First-principles data

Si dangling bond (backed by three Si) with added H near the interface of HfO2/SiO2 on Si(001) (model 2), depth 0.8 Å in the Si, upper (001) face against SiO2, interface 1 by DFT-r2SCAN (remark: one site in one model; a lower structure may be missing; the same calculation in HSE06 missed its lab check) => binding energy (positive if bound) relative to interstitial H 6.5 Å into the Si (Fermi level at the VBM of Si) 2.18 eV, binding energy (positive if bound) relative to interstitial H 6.5 Å into the Si (Fermi level at mid-gap of Si) 2.56 eV, binding energy (positive if bound) relative to interstitial H 6.5 Å into the Si (Fermi level at the CBM of Si) 2.29 eV